1. TaBaO3 [Pm-3m]: r²SCAN photon-energy span of the optically clear window above the lowest-lying plasmon mode 0.05 eV, width of the photon-energy interval showing hyperbolic behaviour 0.00 eV, chroma C* 50, lightness L* 54, redness (a*) 5, yellowness (b*) 49
2. Y3N2F2 [R-3m]: r2SCAN+D4 photon-energy span of the optically clear window above the lowest-lying plasmon mode 1.27 eV, width of the photon-energy interval showing hyperbolic behaviour 1.26 eV, chroma C* 30, lightness L* 66, redness (a*) -2, yellowness (b*) 29
3. In3GeO6 [Ia-3]: r²SCAN photon-energy span of the optically clear window above the lowest-lying plasmon mode 2.95 eV, width of the photon-energy interval showing hyperbolic behaviour 0.00 eV, chroma C* 20, lightness L* 16, redness (a*) 8, yellowness (b*) -19
4. Ca3YO4 [C2/m]: r²SCAN photon-energy span of the optically clear window above the lowest-lying plasmon mode 3.34 eV, width of the photon-energy interval showing hyperbolic behaviour 0.00 eV, chroma C* 93, lightness L* 60, redness (a*) 33, yellowness (b*) 87
5. Bi6Nd14O15 [P-4m2]: r²SCAN photon-energy span of the optically clear window above the lowest-lying plasmon mode 0.56 eV, width of the photon-energy interval showing hyperbolic behaviour 1.72 eV, chroma C* 41, lightness L* 47, redness (a*) 41, yellowness (b*) -2
6. W2InO6 [Fm-3m]: r2SCAN+rVV10 photon-energy span of the optically clear window above the lowest-lying plasmon mode 0.00 eV, width of the photon-energy interval showing hyperbolic behaviour 0.00 eV, chroma C* 64, lightness L* 68, redness (a*) 3, yellowness (b*) 64
7. Sr3La2Te10 [I4/mmm]: r²SCAN photon-energy span of the optically clear window above the lowest-lying plasmon mode 0.00 eV, width of the photon-energy interval showing hyperbolic behaviour 1.36 eV, chroma C* 30, lightness L* 69, redness (a*) 21, yellowness (b*) 21
8. Ti10O13N3 [Cm]: r²SCAN photon-energy span of the optically clear window above the lowest-lying plasmon mode 0.00 eV, width of the photon-energy interval showing hyperbolic behaviour 0.44 eV, chroma C* 19, lightness L* 40, redness (a*) 17, yellowness (b*) -7